At the PBE level, TiNbN2 (P-6m2) shows a volume of 10.4 Å³/atom.

According to PBEsol, neutral copper at an interstitial site in GaB$_{2}$As$_{3}$ (P3m1) (relative to the pure elements, supercell of 24 atoms) has a formation energy of 2.46 eV.

At the LDA level, a nanosheet of Ga$_{2}$TeSe (P3m1) (2 monolayers) (remark: doubtful) shows an electron affinity of 4.54 eV.

According to rev-vdW-DF2, SnGeSeTe (R3m) (remark: doubtful) has a hole mass (harmonic mean over directions) of 0.158 m_e.